Computed values

[HSE06, corrected for spin-orbit coupling] Bi2O2Se (I4/mmm): theoretical smallest direct band-gap energy Eg,dir = 1.73 eV
[HSEsol] hexagonal close-packed yttrium: net magnetization = 0.69 μB per atom